Computed values

Hf2ZnGe4 (Cmcm) by r²SCAN → plasma frequency 3.07 eV, rms Fermi velocity 5.60 ×10⁵ m/s, resistivity times mean free path 32.4 ×10⁻¹⁶ Ω m², lowest plasma frequency 1.54 eV, highest plasma frequency 3.63 eV, resistivity times mean free path along best axis 24.0 ×10⁻¹⁶ Ω m²
Li6Fe5O12 (C2) by r²SCAN+U shifted to the HSE06 gap → refractive index at 589 nm (at 19° from a) 2.48, refractive index at 589 nm (along b) 3.06, refractive index at 589 nm (at 11° from c) 3.86
Ca4AuIn (C2/c) by r²SCAN → states at the Fermi level per eV per atom of its element (Ca 3d) 0.50, states at the Fermi level per eV per atom of its element (Au 5d) 0.033, states at the Fermi level per eV per atom of its element (In 5s) 0.031, states at the Fermi level per eV per atom of its element (In 5p) 0.93
CsKUS3 (C2/c) by r²SCAN+rVV10 → magnetisation 0.12 T